Formula, Symmetry, Theory, Energy of mixing from SrPt3Ga2 and CaPt3Ga2 in the P6/mmm structure [meV/atom]
SrCaPt6Ga4, P6/mmm, HSE12+SOC, 0.207